Computed values

r²SCAN run on a-InGaZnO4 at a low density of 4.75 g/cm³, O atom (bonded to 2 In and 2 Zn; 3.48 Å from the defect) at an O vacancy (charge +2; the missing O was bonded to 3 In and 1 Ga; nearest metals In at 2.0 Å, Ga at 2.2 Å, In at 2.4 Å, In at 2.8 Å and Zn at 3.5 Å) (remark: such values missed their lab check; a learned potential made the glass) finished: quadrupole coupling C_Q of ¹⁷O = 3.18 MHz, field-gradient asymmetry η = 0.01